1. MoFe4Au (F-43m), +1% biaxial strain in the (001) plane: DFT-r2SCAN (remark: doubtful) electronic DOS in a window of about ±0.2 eV centered on the Fermi energy 0.741 states/eV per atom, spin polarisation near the Fermi level -26.12 %, maximum spin magnetic moment on a single atom 2.574 μB, energy relative to the unstrained structure 1.878 meV per atom, average in-plane stress (tensile positive) 2.443 GPa
2. fergusonite LuNbO4 (C2/c), on the lattice of DyNbO4: DFT-PBEsol orientationally averaged effective hole mass (harmonic average) 1.726 m0, shear modulus (VRH average) 62.24 GPa, polycrystalline Young's modulus (Hill) 162.2 GPa, Voigt-Reuss-Hill Poisson ratio ν_VRH 0.303, longitudinal acoustic velocity (polycrystalline average) 5.391 km s⁻¹
3. Ba2OSb2Sr2 (I4/mmm): DFT-HSE06 calculated direct gap E_g,dir 1.119 eV
4. FO4PW (C2/c), +1% biaxial strain in the (001) plane: DFT-r2SCAN largest W–ligand distance in the first coordination shell 2.003 Å, ε_⊥ (normal to the (001) plane) -0.610 %
5. CrMo2N5W2 (P3m1), -1.5% uniaxial strain along [0001]: DFT-PBEsol calculated band-gap energy 0.00 eV
6. CsRbCd2SbAs (Amm2): r2SCAN+SOC (remark: doubtful: it includes the strain energy of another functional's geometry) energy per atom referenced to the Imm2 atomic arrangement -3.560 meV per atom
7. wurtzite CdTe (P63mc), +3% shear strain between [0001] and [11-20]: MACE-MPA-0 (machine-learned potential) energy relative to the unstrained structure 1.029 meV per atom, shear component of the stress tensor 0.299 GPa
8. stannite CdCu2GeSe4, +1% biaxial strain in the (001) plane: DFT-r2SCAN ε_⊥ (normal to the (001) plane) -1.332 %